{"compound": "RuPt", "space_group": "R-3m", "method": "r2SCAN", "Ru-site Vzz [×10²¹ V/m²]": 1.15, "Ru quadrupolar asymmetry parameter ηQ": 0.00, "absolute value of eQV_zz/h at the ruthenium nucleus [MHz]": 12.8, "highest Ru NQR frequency [MHz]": 3.83}
{"compound": "RuCuP", "space_group": "Pmn2₁", "method": "r2SCAN", "Ru-site Vzz [×10²¹ V/m²]": -3.33, "Ru quadrupolar asymmetry parameter ηQ": 0.18, "absolute value of eQV_zz/h at the ruthenium nucleus [MHz]": 37.1, "highest Ru NQR frequency [MHz]": 11.0, "Cu-site Vzz [×10²¹ V/m²]": -3.57, "Cu quadrupolar asymmetry parameter ηQ": 0.13}